Calculated properties

the reaction N2H4* → NH2NH* + H* on Mo(110) precovered with 10.7 O per nm², 1.12 nm² cell; optB88-vdW//rev-vdW-DF2 (remark: the same calculation in rev-vdW-DF2 missed its lab check on clean surfaces' barriers; the layer rearranges into a lower form than its reference; the layer has a lower arrangement that the search missed; the barrier may be too high, as the path starts above the reactants' lowest state); reverse activation barrier from the separately adsorbed products: 1.84 eV
reaction HCOOH* → HCO* + OH* on Ru(10-15) precovered with 0.6 cymene per nm², 1.69 nm² cell, cymene: p-cymene; optB88-vdW//rev-vdW-DF2 (remark: the same calculation in rev-vdW-DF2 missed its lab check on clean surfaces' barriers; the search may have missed a lower arrangement of the layer); reverse activation barrier from the separately adsorbed products: 1.28 eV